At the HISS level, the (010) face of AgBi<sub>2</sub>Se<sub>3</sub>Cl (space group P2<sub>1</sub>/m, monoclinic) (4.1 Å thick) shows a theoretical min. direct gap of 2.512 eV.
At the HSE06+D3 level, a sheet of HfTiS4 (space group C2/m) (4 layers) shows a theoretical min. direct gap of 1.169 eV.
At the r2SCAN level, the (100) face of β-potassium borohydride (11.6 Å thick) shows a theoretical min. direct gap of 6.133 eV.
According to HSE03, the (11-20) face of MgPb<sub>2</sub>S<sub>2</sub>Se (space group P3m1, trigonal) (10.1 Å thick) has a theoretical min. direct gap of 1.336 eV.
At the HSE06 level, the (001) surface of Hf2TiO6 (space group P42/mnm) (4.7 Å film) shows a theoretical min. direct gap of 3.394 eV.
At the PBEsol level, rhombohedral barium cerate shows a theoretical min. direct gap of 2.231 eV. Measurements on BaCeO3 (Pnma) find an optical gap of 3.1 eV (powder, onset of absorption edge, air-annealed, optical transmission).
At the HSE06 level, the (001) surface of Li2O (space group Pnma) (11.7 Å film) shows a theoretical min. direct gap of 3.894 eV.
At the HISS+SOC level, ScAgTe2 (space group R3m) shows a theoretical min. direct gap of 1.942 eV.
According to HSE06, GaAlSe<sub>3</sub> (space group R3c, rhombohedral) has a theoretical min. direct gap of 1.184 eV.
According to PBEsol, a two-dimensional (2D) nanosheet of CaOBr (space group C2/m, monoclinic) (2-layer slab) has a theoretical min. direct gap of 3.054 eV.
According to PBEsol, the (100) face of AgZn<sub>2</sub>AlSe<sub>4</sub> (space group I-42m, tetragonal) (8.6 Å thick) has a theoretical min. direct gap of 1.450 eV.
According to HSE06, the (10-10) face of Li<sub>3</sub>LaAs<sub>2</sub> (space group P-3m1, trigonal) (18.7 Å thick) has a theoretical min. direct gap of 0.880 eV.
According to HSE06, the (11-20) face of InAlAs<sub>2</sub> (space group P3m1, trigonal) (16.6 Å thick) has a theoretical min. direct gap of 1.697 eV.
At the mTASK level, the (10-11) surface of MgHfO3 (space group R-3) (17.5 Å film) (remark: doubtful) shows a theoretical min. direct gap of 6.087 eV.
According to SG4, the (11-20) face of RaGaAs (space group P3m1, trigonal) (13.1 Å thick) (remark: doubtful: the gap is so narrow that the bands may be crossed or inverted) has a theoretical min. direct gap of 0.406 eV.
According to HSE06, the (11-20) face of LiLuTe<sub>2</sub> (space group P-3m1, trigonal) (6.3 Å thick) has a theoretical min. direct gap of 2.162 eV.
According to HSE06+D3(BJ), a sheet of AcFBrI (space group R3m) (2 layers) has a theoretical min. direct gap of 4.530 eV and an orientationally averaged effective hole mass (harmonic average) of 0.702 mₑ.
At the HSE06@PBE level, the (001) surface of GeSiO4 (space group P21/c) (9.4 Å film) shows a theoretical min. direct gap of 4.574 eV.
According to LDA, CsTl4I5 (space group Immm) has a theoretical min. direct gap of 2.462 eV.
At the WC level, the (010) surface of Al5P3As2 (space group Cm) (3.9 Å film) shows a theoretical min. direct gap of 2.263 eV.
At the r2SCAN level, the (001) surface of Rb2SrSnTe4 (space group I-42m) (19.9 Å film) shows a theoretical min. direct gap of 1.308 eV.
At the HISS level, the (11-20) surface of CuGePS (space group R3m) (5.6 Å film) (remark: doubtful) shows a theoretical min. direct gap of 0.579 eV.
At the HSE06 level, Cs<sub>2</sub>PdS<sub>2</sub> (space group Cmc2<sub>1</sub>, orthorhombic) shows a theoretical min. direct gap of 2.543 eV.
According to HSE12s, the (001) face of ScAgSe<sub>2</sub> (space group P2<sub>1</sub>2<sub>1</sub>2<sub>1</sub>, orthorhombic) (6.5 Å thick) has a theoretical min. direct gap of 3.062 eV.